DFT results

crystal; space group; system; functional; result
IrCu3; P63/mmc; neutral Ir vacancy, 24-atom cell; r2SCAN+SOC; average DOS within approximately ±0.4 eV of the Fermi level 0.778 states/eV per atom
Fe2Co3Pt2Ni; C2; Ag substituting for Ni, 1 in 4; r2SCAN meta-GGA; "average DOS within approximately ±0.4 eV of the Fermi level 0.718 states/eV per atom; spin polarization P close to the Fermi level -65.31 %; total spin moment per cell 50.38 μB; maximum local spin moment 3.102 μB"